Computed values

Formula & Case & Functional & Remark & Result \\
\hline
TiSi$_2$(001) (Strukturbericht C54, clean surface) & F atom (bonded to Ti of the surface) of reacted SiMe3F (split into C3H9Si (on Si and Ti) and F (on Ti)), at a coverage of 0.64/nm² & r²SCAN ΔSCF on r²SCAN+rVV10 geometries & its lab check passed, but had no case like this; the thin slab distorts; the surface is metastable, as it has a lower form; other products may be lower & core-level F 1s binding energy (from the Fermi level, calibrated to one measured line) 683.83 eV \\
pristine (0001) facet of β-phase Si$_3$N$_4$ & F atom (in C4F5; bonded to C; F-C 1.29 Å; one of 3 alike) of reacted octafluorocyclobutane (split into C4F5 (on N and Si) and 3 × F (on Si)), at a coverage of 0.67/nm² & r²SCAN ΔSCF on r²SCAN+rVV10 geometries & its lab check passed, but had no case like this; the surface is metastable, as it has a lower form; other products may be lower & core-level F 1s binding energy (from the vacuum level of the adsorbate-free surface, calibrated to one measured line) 694.00 eV \\
bare Al(111) & F atom (in F4Mo; bonded to Mo, and to Al of the surface; one of 3 alike) of reacted MoF6 (split into F4Mo (on Al) and 2 × F (on Al)), coverage 0.91 per nm² & PBEsol ΔSCF on r²SCAN+rVV10 geometries & its lab check passed, but had no case like this; other products may be lower & core-level F 1s binding energy (from the Fermi level, calibrated to one measured line) 685.17 eV \\
bare (100) face of MgO & F atom (in C4F5; bonded to C; F-C 1.37 Å) of reacted hexafluorobutadiene (split into C4F5 (on Mg and O) and F (on Mg)), at a coverage of 0.71/nm² & HSE06 ΔSCF on r²SCAN+rVV10 geometries & its lab check passed, but had no case like this; other products may be lower & core-level F 1s binding energy (from the vacuum level of the adsorbate-free surface, calibrated to one measured line) 691.24 eV \\
fluorinated monoclinic HfO2(001), with 7.6 bridging F per nm² & F atom (bonded to B, and to Hf of the surface; one of 2 alike) of intact adsorbed BF3, coverage 0.95 per nm² & PBEsol ΔSCF on r²SCAN+rVV10 geometries & its lab check passed, but had no case like this; one of several forms of this termination; the surface is metastable, as it has a lower form & core-level F 1s binding energy (from the vacuum level of the adsorbate-free surface, calibrated to one measured line) 692.02 eV \\
Ge(100)-(2×1), with one H on each dimer atom & F atom (bonded to Ge of the surface; accepting an H bond from F) of reacted F2 (split into HF (with H from the slab, with no bond to the surface) and F (on Ge)), coverage 0.78 per nm² & PBEsol ΔSCF on r²SCAN+rVV10 geometries & other products may be lower & core-level F 1s binding energy (from the vacuum level of the adsorbate-free surface, calibrated to one measured line) 689.37 eV \\
amorphous InGaZnO$_4$ capped with amorphous SiO$_2$ (model no. 2) & added F atom (bonded to 1 Si at 1.57 Å; 2.8 Å into the amorphous SiO2 from the interface) at an O vacancy with added 2 F (charge 0; 5.3 Å into the amorphous SiO2 from the interface) in a stack & PBEsol ΔSCF on HSE06 geometries & atoms' shifts narrowly missed their lab check; one small model of the interface & core-level F 1s binding energy (from the valence band maximum of amorphous InGaZnO4, calibrated to one measured line) 684.91 eV \\
bare (100) face of TiN & F atom (bonded to Ta) of intact adsorbed TaF5, at a coverage of 0.86/nm² & PBEsol ΔSCF on r²SCAN+rVV10 geometries & its lab check passed, but had no case like this & core-level F 1s binding energy (from the Fermi level, calibrated to one measured line) 684.88 eV \\
bare (10-10) face of GaN & F atom (bonded to B, and to Ga of the surface) of intact adsorbed BF3, at a coverage of 1.01/nm² & r²SCAN ΔSCF on r²SCAN+rVV10 geometries & its lab check passed, but had no case like this; partly dissociated, with a bond stretched by over 18% & core-level F 1s binding energy (from the vacuum level of the adsorbate-free surface, calibrated to one measured line) 690.79 eV \\
pristine (-111) facet of m-ZrO$_2$ & F atom (bonded to Si; F-Si 1.58 Å) of intact adsorbed SiF4, at a coverage of 0.75/nm² & r²SCAN ΔSCF on r²SCAN+rVV10 geometries & its lab check passed, but had no case like this; at best metastable, as a reacted form is lower & core-level F 1s binding energy (from the vacuum level of the adsorbate-free surface, calibrated to one measured line) 691.41 eV \\
amorphous Al$_2$O$_3$/amorphous SiO$_2$ heterostructure & added F atom (bonded to 1 Al at 1.74 Å; 0.4 Å into the amorphous SiO2 from the interface) at an O vacancy with added 2 F (charge 0; 0.2 Å into the amorphous Al2O3 from the interface) in a stack & HSE06 ΔSCF & atoms' shifts narrowly missed their lab check; one small model of the interface & core-level F 1s binding energy (from the valence band maximum of amorphous Al2O3, calibrated to one measured line) 681.12 eV \\
clean rutile TiO$_2$(110) & F atom (in F4Mo; bonded to Mo; F-Mo 1.85 Å; one of 2 alike) of reacted MoF6 (split into F4MoO (with O from the slab, on O and Ti) and 2 × F (on Ti)), at a coverage of 0.87/nm² & r²SCAN ΔSCF on r²SCAN+rVV10 geometries & its lab check passed, but had no case like this; other products may be lower & core-level F 1s binding energy (from the vacuum level of the adsorbate-free surface, calibrated to one measured line) 690.09 eV \\
hexagonal La$_2$O$_3$(0001) hydroxylated to 10.0 OH groups/nm² & F atom (bonded to C; one of 6 alike) of intact adsorbed hexafluoroacetylacetone (enol), at a coverage of 0.83/nm² & PBEsol ΔSCF on r²SCAN+rVV10 geometries & its lab check passed, but had no case like this; one of several forms of this termination; the surface is metastable, as it has a lower form; a bond of the surface opens; a little less sure, as it converged slowly & core-level F 1s binding energy (from the vacuum level of the adsorbate-free surface, calibrated to one measured line) 691.98 eV \\
bare (110) face of In$_{0.5}$Ga$_{0.5}$As & F atom (bonded to Ga and In of the surface) of reacted ClF3 (split into Cl (on As and In), F (on Ga), F (on In) and F (on Ga and In)), at a coverage of 0.69/nm² & PBEsol ΔSCF on r²SCAN+rVV10 geometries & its lab check passed, but had no case like this; the alloy is an ordered stand-in; other products may be lower & core-level F 1s binding energy (from the vacuum level of the adsorbate-free surface, calibrated to one measured line) 688.88 eV \\
F/Si(111) (1 ML, one F on each top Si) & surface F atom (bonded to Si, and to Zr of the adsorbate; level with the adsorbate-free surface's top heavy atom) beside reacted ZrCl4 (split into Cl3FZr (with F from the slab, on F) and Cl (on Si)), at a coverage of 0.87/nm² & HSE06 ΔSCF on r²SCAN+rVV10 geometries & its lab check passed, but had no case like this; an idealized termination; other products may be lower & core-level F 1s binding energy (from the vacuum level of the adsorbate-free surface, calibrated to one measured line) 692.45 eV \\
chlorine-passivated Si$_{0.5}$Ge$_{0.5}$(100)-2×1 surface (one Cl on each dimer atom) & F atom (in FN; bonded to N) of reacted NF3 (split into FN (on Ge and Si), F (on Si) and F (on Ge)), at a coverage of 0.82/nm² & PBEsol ΔSCF on r²SCAN+rVV10 geometries & one random arrangement of the alloy; other products may be lower; less sure, as electrons probably drifted into a level that the hole pulls down & core-level F 1s binding energy (from the vacuum level of the adsorbate-free surface, calibrated to one measured line) 690.88 eV \\
hydroxylated bixbyite In$_2$O$_3$(111) substrate with 3.4 × 10¹⁴ bridging OH groups/cm² & F atom (in F5W; bonded to W; F-W 1.84 Å; one of 2 alike) of the adsorbed product of the step O-H* + WF6 → O-WF5* + HF, at a coverage of 0.56/nm² & HSE06 ΔSCF on r²SCAN+rVV10 geometries & its lab check passed, but had no case like this; the product may have lower forms; less sure, as electrons probably drifted into a level that the hole pulls down & core-level F 1s binding energy (from the vacuum level of the adsorbate-free surface, calibrated to one measured line) 690.80 eV \\
AlN(0001) with 3/4 ML of F (1 ML = one per top-layer Al atom) & surface F atom (bonded to Al; level with the adsorbate-free surface's top heavy atom; F-Al 1.66 Å; one of 2 alike) beside reacted SiMe3Cl (split into C3H9Si (on F) and Cl (on Al)), at a coverage of 1.00/nm² & PBEsol ΔSCF on r²SCAN+rVV10 geometries & its lab check passed, but had no case like this; the slab has an unscreened polarization field; the slab's own field lowers the top's lines by roughly 0.55 eV against the substrate's; other products may be lower & core-level F 1s binding energy (from the vacuum level of the adsorbate-free surface, calibrated to one measured line) 690.30 eV \\
bare, unpassivated NiSi(010) (space group No. 62, Pnma setting, b shortest) & F atom (bonded to Si; one of 2 alike) of intact adsorbed SiF2, at a coverage of 0.89/nm² & RPBE ΔSCF on r²SCAN+rVV10 geometries & its lab check passed, but had no case like this; the thin slab distorts; the surface is metastable, as it has a lower form; at best metastable, as a reacted form is lower & core-level F 1s binding energy (from the Fermi level, calibrated to one measured line) 685.56 eV \\
bare Mo(110) & F atom (bonded to C, and to Mo of the surface; one of 2 alike) of intact adsorbed CF2, coverage 0.89 per nm² & PBEsol ΔSCF on r²SCAN+rVV10 geometries & its lab check passed, but had no case like this; at best metastable, as a reacted form is lower & core-level F 1s binding energy (from the Fermi level, calibrated to one measured line) 686.10 eV \\
clean α-Al$_2$O$_3$(0001) & F atom (bonded to S; F-S 1.60 Å) of intact adsorbed SF4, at a coverage of 0.73/nm² & r²SCAN ΔSCF on r²SCAN+rVV10 geometries & its lab check passed, but had no case like this; partly dissociated, with a bond stretched by over 18%; at best metastable, as a reacted form is lower; less sure, as electrons probably drifted into a level that the hole pulls down & core-level F 1s binding energy (from the vacuum level of the adsorbate-free surface, calibrated to one measured line) 692.62 eV \\
amorphous HfO$_2$ sandwiched between TiN(001) electrodes & added F atom (bonded to 2 Hf at 2.14 Å and 1 Ti at 2.17 Å; 2.0 Å into the amorphous HfO2 from the electrode's outer plane) at F on O's site (2.0 Å into the amorphous HfO2 from the electrode's outer plane) in a stack & LAK ΔSCF on r²SCAN geometries & atoms' shifts narrowly missed their lab check; one small model of the interface; the stack has a lower, rebuilt form; the oxide's binding energies are probably too high & core-level F 1s binding energy (from the Fermi level, calibrated to one measured line) 687.27 eV \\
amorphous HfO2 on monolayer WSe2 & added F atom (bonded to 1 Hf at 1.94 Å; 0.1 Å into the monolayer WSe2 from the interface) at a Se vacancy with added 2 F (charge 0; 1.3 Å into the monolayer WSe2 from the interface) in a stack & r²SCAN ΔSCF on HSE06+D3(BJ) geometries & atoms' shifts narrowly missed their lab check; one small model of the interface & core-level F 1s binding energy (from the valence band maximum of monolayer WSe2, calibrated to one measured line) 683.38 eV \\